Ga2BNP2 (Cm) was studied in rev-vdW-DF2 (remark: doubtful: it includes the strain energy of another functional's geometry), where its formation energy equals -0.3 eV/atom.

Within DFT (LDA), the Mn-Fe-Co compound MnFe2Co3 (P4/mmm) (remark: doubtful: it includes the strain energy of another functional's geometry) is found to have a formation energy of 0.1 eV/atom.

PbSc2HfO6 (R3) was studied in DFT-HSE06 (remark: doubtful: it includes the strain energy of another functional's geometry), where its formation energy equals -3.1 eV/atom.

Within DFT-PBEsol, gold arsenide (AuAs) (Imma) is found to have a formation energy of 0.1 eV/atom.

Within SevenNet-l3i5 (machine-learned potential), In3Al4SbAs6 (Cm) is found to have a formation energy of -0.3 eV/atom.

scandium hafnium nitride (Sc2HfN2) (Immm) was studied in DFT-r2SCAN, where its formation energy equals -1.7 eV/atom.

the Cr-Fe-Pd-Au compound CrFePd8Au2 (Fmmm) was studied in BLYP (remark: not the ground state; doubtful: it includes the strain energy of another functional's geometry), where its formation energy equals 0.0 eV/atom.

Within DFT-PBEsol, the Sc-Pd-Cu compound ScPdCu4 (F-43m) is found to have a formation energy of -0.4 eV/atom.